First-principles data

1. AlSc (space group Pm-3m, cubic), platinum diffusing by the vacancy mechanism, on Sc's site, paired with a vacancy of Sc: optB86b-vdW on r2SCAN geometries (remark: not checked against measurements; the whole cell distorts, so it may depend on the cell's size; an upper bound; activation energies built on it missed their lab check) activation energy for migration in three dimensions 1.01 eV, highest saddle-point energy for solute jumps, relative to the most stable solute–vacancy pair 0.92 eV
2. single interstitial Co atom in a-Y2Si2O7, Fermi level at mid-gap: r²SCAN (remark: not checked against measurements; a learned potential made the glass) lowest-energy charge state 2 e
3. a-Ga-Zn-O (cation ratio Ga:Zn = 1:5), O atom (bonded to 4 Zn; 2.96 Å from the defect) at an O vacancy holding one H (charge +1; as H on metal; the missing O was bonded to 1 Ga and 2 Zn; nearest metals Zn at 1.7 Å, Zn at 1.9 Å, Ga at 2.4 Å, Zn at 2.8 Å and Zn at 2.8 Å): HSE06 on r2SCAN geometries (remark: such values missed their lab check; a learned potential made the glass) ¹⁷O QCC (C_Q) 2.59 MHz
4. Al2La in the amorphous state, melt-quenched: GGA-PBEsol (remark: a learned potential made the glass) typical nearest-neighbour La–La separation 3.51 Å, characteristic distance from La to its nearest Al neighbour 3.09 Å, typical nearest-neighbour Al–Al separation 2.63 Å